First-principles data

| Crystal | Space group | Case | Functional | Remark | Result |
|---|---|---|---|---|---|
| MgFe2Pd9 | P4/mmm | - | r²SCAN | - | atomic volume 14.6 Å^3/atom |
| MgTiN2 | I-42d | - | MACE-MPA-0 (machine-learned potential) | - | formation energy -1.29 eV per atom |
| Co2NiCu | P4mm | - | PET-OMat-S (machine-learned potential) | without LO-TO splitting | highest phonon wavenumber at q = 0 (without LO–TO splitting) 272 cm-1 |
| TiMnAu6 | C2/m | - | r²SCAN | - | average DOS within approximately ±0.2 eV of the Fermi level 0.449 states/eV per atom; spin polarization P close to the Fermi level 0.11 %; GH 38.14 GPa; VRH-averaged elastic modulus E 105.5 GPa; maximum site-projected spin moment 4.439 μ_B; νH 0.384 |
| ThZrTiO6 | Cm | -1.6% uniaxial strain along [100] | GGA-PBEsol | - | harmonic average of the effective mass of holes over crystal directions 1.537 m_e; strain energy Es 1.654 meV atom⁻¹; applied uniaxial stress (σ > 0 for tension) -2.358 GPa |
| M-Nb2O5 | - | uniaxial strain ε = -2% along [110] | GGA-PBEsol | - | strain energy Es 5.370 meV atom⁻¹; applied uniaxial stress (σ > 0 for tension) -6.112 GPa |
| CuO | Cmce | under +0.75% shear between [010] and [100] | rev-vdW-DF2 | - | computed band gap 0.00 eV |
| SrBi2O4 | C2/m | - | HSE06+D3 | - | computed band gap 3.96 eV |